First-principles data

| crystal | symmetry | case | functional | remark | result |
|---|---|---|---|---|---|
| gaseous MoOCl(OH) | - | name: chloro(hydroxo)oxomolybdenum | ωB97X-D3(BJ) | - | Mo Hirshfeld charge 0.77 e; Hirshfeld charge of the monatomic O ligand on the Mo center -0.33 e; Cl Hirshfeld charge -0.25 e; sum of Hirshfeld atomic charges over the OH ligand -0.19 e; Mo Hirshfeld spin population 1.83; Hirshfeld atomic spin population of the lone oxygen atom on the central molybdenum -0.03 |
| hydroxylated monoclinic HfO2(-111), with 2.3 terminal OH and 2.3 bridging OH per nm² | - | Hf atom (in HfI3; bonded to 3 I, and to 3 O of the surface) of reacted HfI4 (split into HfI3 (on Hf and O) and I (on Hf)), coverage 0.76 per nm² | HSE06 ΔSCF on r2SCAN+rVV10 geometries | its lab check passed, but had no case like this; its calibration, in a metal, may not carry over; other products may be lower; less sure for a transition metal in a compound | Hf 4f7/2 XPS binding energy referred to the vacuum level of the surface before adsorption and calibrated to a single measured peak 21.93 eV |
| orthorhombic Pca2₁ ZrO2 | - | (111)-oriented film under 0% epitaxial (biaxial) strain, coherent switching in which polar and spacer layers interchange | r2SCAN+rVV10 | this method missed its lab check; real films switch at far lower fields | intrinsic switching field from the maximum slope of the energy path, forward 10.9 MV/cm; backward-switching intrinsic Ec, from the steepest gradient of the energy–polarization path 10.9 MV/cm |
| polar orthorhombic (Pca21) ZrO2 with Si on 6.25% of the cation sites, with the dopants filling adjacent cation planes in turn, normal to the polar phase's b axis | - | stress-free, Zr30Si2O64 cell, uniform polarization reversal with oxygen crossing the cation planes, through Pbcm | r2SCAN+rVV10 | this method missed its lab check; real films switch at far lower fields | intrinsic switching field from the maximum slope of the energy path, forward 21.9 MV/cm; backward-switching intrinsic Ec, from the steepest gradient of the energy–polarization path 21.9 MV/cm |
| Si–N bond-breaking reaction between OH⁻ and a cluster mimicking silicon nitride (Si(NH2)F2-N(SiH3)2) under aqueous conditions | - | 3 additional explicit H₂O, etchant at 1 mol L⁻¹, alternative pathway (associative) rather than the lowest found | r2SCAN-D4/SMD//B3LYP-D4 | this method missed its lab check; ωB97M-V's Si-N barriers are far below those from measured etch rates | Gibbs free energy barrier at 25 °C (largest rise from the reactants or any preceding minimum) 59.6 kJ mol⁻¹ |
| amorphous Si2N2O surface terminated with 1.7 NH2, 3.4 OH and 3.4 NH groups per nm² | - | reaction N-H* + Si3H8 → N-SiH(SiH3)2* + H2, 1.18 nm² of surface per supercell | r2SCAN+rVV10 | one patch of a glass that a learned potential made; the slab has a lower form | TS imaginary frequency (lower bound) 63 1/cm |
| K–Hg pair (neutral atoms, isolated) | - | lowest-energy state found, zero impact parameter, as a function of c.m. collision energy | scalar-relativistic PBE0 | not checked against measurements | r_min at 1 eV 2.558 Å; r_min at 3 eV 2.204 Å; r_min at 10 eV 1.789 Å; r_min at 30 eV 1.452 Å; r_min at 100 eV 1.128 Å; r_min at 300 eV 0.870 Å |
| gaseous B(CH2tBu)Cl2 | - | name: dichloro(neopentyl)borane | B2GP-PLYP-D3(BJ)//ωB97X-D3(BJ) | - | vertical ionization energy 10.61 eV; ionization energy (adiabatic) 9.81 eV |
| BaTiO3 (perovskite) | - | (111) film biaxially strained by -2%, R3m structure, pseudo-cubic cell with a ≤ b ≤ c, single domain, clamped at constant strain, 0 K | DFT-LDA | the same calculation in r2SCAN+rVV10 missed its lab check; functionals disagree over twofold along one direction; the cell is polar, so this may be a frozen ferroelectric's response | mean static relative permittivity 156; out-of-plane static dielectric constant 135; static dielectric constant ε0 in the a direction 150; εb(0) 150; static relative permittivity along the c axis 167 |
| GeSi3 | P-4m2 | titanium interstitial, alloy with ordered site occupancies, growth conditions best suited to forming the defect, μ_Ti − μ_Ti(elemental) = -1.66 eV | r2SCAN with HSE06 band edges | a lower state may be missing; the defect may not keep this charge in a larger cell; an unsure finite-size correction; not checked against measurements | charge-state +3 formation energy (EF at the VB maximum) 2.53 eV |
| amorphous InGaZnO_x (In/Ga/Zn molar ratio 1/3/6) | - | O atom (neighbours Ga at 1.91 Å (which has 3 O), Ga at 1.94 Å (4 O), Zn at 2.02 Å (4 O), Zn at 2.04 Å (5 O); 2.7 Å from the defect) at interstitial H (charge -1; as H on metal; nearest metals Ga at 1.6 Å, In at 2.4 Å, Zn at 2.9 Å, Ga at 2.9 Å and Ga at 3.0 Å) | HSE06 on r2SCAN geometries | such values missed their lab check; a learned potential made the glass; usually not the lowest form at this charge | nuclear quadrupole coupling constant C_Q of ¹⁷O -2.42 MHz; quadrupolar asymmetry 0.32 |
| TbScO3 (perovskite) | - | fully relaxed Pnma, axes apc ≤ bpc ≤ cpc, single-domain response at 0 K and constant strain | GGA-PBEsol | - | minimum eigenvalue of the total (electronic + ionic) dielectric tensor 22.3; middle eigenvalue of ε_static 25.9; max. principal static k-value 29.9 |
| an adatom of Li on free-standing monolayer 2H-MoS2 | - | - | r2SCAN+rVV10 + spin-orbit coupling | depends on the cell's size; a carrier spreads over the cell; such values missed their lab check | (1+/0) CTL above the VBM 1.33 eV; (1+/0) CTL below the CBM 0.40 eV; defect level ε(+1/0) with respect to the vacuum level -4.80 eV |
| the reaction SiFCH3* → SiCH3* + F* on Ru/Si-terminated CsCl-type RuSi(110) | - | - | RPBE//rev-vdW-DF2 | not checked against measurements | reaction energy E_rxn, non-interacting separate adsorbates 0.64 eV |
| Mo(N(CH3)2)(NH2)(ad) → Mo(NH2)(ad) + N(CH3)2(ad) (β-Mo2N(001) slab, Mo/N termination) | - | - | RPBE//rev-vdW-DF2 | the saddle has no imaginary mode on a rigid slab; an earlier saddle may be higher | activation energy from the adsorbed reactant 1.37 eV |
| one Ne atom on freestanding N-doped porous graphene (one C₆ ring removed, N substituting for the 6 rim atoms) | - | - | RPBE-D3(0) on r2SCAN+rVV10 geometries | r2SCAN+rVV10 missed its lab check on the few such cases measured | physical adsorption energy (negative = energetically favorable) -0.044 eV |